Simulation summary

- Sn on Si's site near the interface of SiO2 on Si3N4, 1.2 Å into the amorphous SiO2 from interface 2, at a site bonded to 1 N + 3 O: HSE06 (remark: one site in one model; this method missed its lab check) 119Sn isotropic hyperfine interaction at the main spin-bearing atom, charge state -1 -14859.4 MHz